formula & space group & functional & result \\
\hline
GeRu5Ta4 & P4/mmm, No. 123 & r²SCAN & average Bader charge of Ta 1.21 e; average Bader charge of Ru -1.02 e; average Bader charge of Ge 0.27 e \\
C12H13NO5 & P-1, No. 2 & r²SCAN+rVV10 & average Bader charge of C 0.41 e; average Bader charge of H 0.18 e; average Bader charge of O -1.23 e; average Bader charge of N -1.15 e \\
Rh2Se & Cmcm & r²SCAN+rVV10 & average Bader charge of Rh 0.05 e; average Bader charge of Se -0.09 e \\
Sc2CrRh5B2 & P4/mbm & r²SCAN & average Bader charge of Sc 1.65 e; average Bader charge of Cr 0.82 e; average Bader charge of Rh -0.79 e; average Bader charge of B -0.09 e \\
C30H30ClNO6S & P1 & r²SCAN+rVV10 & average Bader charge of C 0.15 e; average Bader charge of H 0.05 e; average Bader charge of O -1.24 e; average Bader charge of N -1.33 e; average Bader charge of S 3.09 e; average Bader charge of Cl -0.25 e \\
CaLa3Mg4 & Pmmm, No. 47 & r²SCAN & average Bader charge of Ca 1.21 e; average Bader charge of La 0.63 e; average Bader charge of Mg -0.77 e \\
C16H24Mn3N22O10 & P-1, No. 2 & r²SCAN+rVV10 & average Bader charge of Mn 1.57 e; average Bader charge of C 0.51 e; average Bader charge of O -1.27 e; average Bader charge of N -0.43 e; average Bader charge of H 0.39 e \\
Cu5Zn6 & Immm, No. 71 & r²SCAN & average Bader charge of Cu -0.19 e; average Bader charge of Zn 0.16 e \\
CrOS6Y4 & Pmn2_1, No. 31 & r²SCAN & average Bader charge of Y 2.07 e; average Bader charge of Cr 1.18 e; average Bader charge of O -1.45 e; average Bader charge of S -1.33 e \\
GdCuSnSe2S & Cmcm & r²SCAN & average Bader charge of Gd 1.82 e; average Bader charge of Cu 0.34 e; average Bader charge of Sn 1.08 e; average Bader charge of Se -1.04 e; average Bader charge of S -1.16 e \\
KSrMnO4 & P212121 & r²SCAN+U & average Bader charge of K 0.85 e; average Bader charge of Sr 1.66 e; average Bader charge of Mn 1.94 e; average Bader charge of O -1.11 e \\
Al5Ca3 & P6_3/mmc, No. 194 & r²SCAN & average Bader charge of Ca 1.29 e; average Bader charge of Al -0.78 e \\